CdHgTe2 (P21/c), sheet, 1 layer by LDA → theoretical E_gap 1.32 eV
Ti2Pd2Sn (R-3m) by vdW-DF → theoretical E_gap 0.00 eV